DFT results

Co6Fe3AlIn2 (Immm)
functional: r2SCAN
Poisson's ratio (Hill average): 0.283
longitudinal speed of sound in a polycrystal: 5.756 km/s
transverse speed of sound in a polycrystal: 3.166 km/s
elastic Debye temperature: 452.4 K

MgRh2 (Fd-3m)
functional: PBEsol
Poisson's ratio (Hill average): 0.329

Ca4MgAu (F-43m)
functional: PBEsol
Poisson's ratio (Hill average): 0.327

Mg6NiO8 (Fm-3m)
functional: HSE12
Poisson's ratio (Hill average): 0.203
longitudinal speed of sound in a polycrystal: 9.071 km/s
transverse speed of sound in a polycrystal: 5.535 km/s
elastic Debye temperature: 858.5 K

ZrNiCu4 (F-43m)
functional: HSE06
Poisson's ratio (Hill average): 0.354

CaPtSi (P213)
functional: r2SCAN
Poisson's ratio (Hill average): 0.391
longitudinal speed of sound in a polycrystal: 4.194 km/s
transverse speed of sound in a polycrystal: 1.771 km/s
elastic Debye temperature: 215.2 K

Sr3Ru4Sn4 (I-43m)
functional: PBEsol
Poisson's ratio (Hill average): 0.314

LiAgPbMnCl6 (R3)
functional: HISS
Poisson's ratio (Hill average): 0.342
longitudinal speed of sound in a polycrystal: 3.379 km/s
transverse speed of sound in a polycrystal: 1.654 km/s
elastic Debye temperature: 188.2 K

Fe3As (Pm-3m)
functional: r2SCAN+rVV10
remark: doubtful
Poisson's ratio (Hill average): 0.313

CoPt2Ni9 (P-3m1)
functional: r2SCAN
Poisson's ratio (Hill average): 0.292
longitudinal speed of sound in a polycrystal: 5.463 km/s
transverse speed of sound in a polycrystal: 2.962 km/s
elastic Debye temperature: 435.3 K

Rb2RuI6 (Fm-3m)
functional: PBEsol
Poisson's ratio (Hill average): 0.321
longitudinal speed of sound in a polycrystal: 2.093 km/s
transverse speed of sound in a polycrystal: 1.074 km/s
elastic Debye temperature: 107.4 K

CaYAuSn (F-43m)
functional: HSE03
Poisson's ratio (Hill average): 0.277

TiTaWAl (F-43m)
functional: PBEsol
Poisson's ratio (Hill average): 0.354
longitudinal speed of sound in a polycrystal: 4.902 km/s
transverse speed of sound in a polycrystal: 2.327 km/s
elastic Debye temperature: 308.9 K

TiPtCu4 (F-43m)
functional: PBEsol
Poisson's ratio (Hill average): 0.323

Ag3SbO4 (P-43n)
functional: MACE-MPA-0 (machine-learned potential)
Poisson's ratio (Hill average): 0.444
longitudinal speed of sound in a polycrystal: 3.557 km/s
transverse speed of sound in a polycrystal: 1.129 km/s
elastic Debye temperature: 151.9 K

MoWS2Se2 (P2/m)
functional: rev-vdW-DF2
Poisson's ratio (Hill average): 0.212

MgSc3S (Pm-3m)
functional: HSE06
Poisson's ratio (Hill average): 0.212

Ba3Pt4Sn4 (I-43m)
functional: r2SCAN
Poisson's ratio (Hill average): 0.412

ZrRuCoGa (F-43m)
functional: PBEsol
Poisson's ratio (Hill average): 0.306
longitudinal speed of sound in a polycrystal: 5.845 km/s
transverse speed of sound in a polycrystal: 3.092 km/s
elastic Debye temperature: 424.4 K

RuCd6 (Fm-3m)
functional: PET-OMat-S (machine-learned potential)
Poisson's ratio (Hill average): 0.318
longitudinal speed of sound in a polycrystal: 3.689 km/s
transverse speed of sound in a polycrystal: 1.907 km/s
elastic Debye temperature: 229.4 K

RuPdGaAl (F-43m)
functional: PBEsol
Poisson's ratio (Hill average): 0.338

BaMg (Pmma)
functional: HSE06
Poisson's ratio (Hill average): 0.189
longitudinal speed of sound in a polycrystal: 3.209 km/s
transverse speed of sound in a polycrystal: 1.988 km/s
elastic Debye temperature: 187.1 K

Mn9SiGe2 (P-3m1)
functional: PBEsol
Poisson's ratio (Hill average): 0.352
longitudinal speed of sound in a polycrystal: 6.321 km/s
transverse speed of sound in a polycrystal: 3.020 km/s
elastic Debye temperature: 449.1 K

B2 ScAl (Pm-3m)
functional: PBEsol
Poisson's ratio (Hill average): 0.266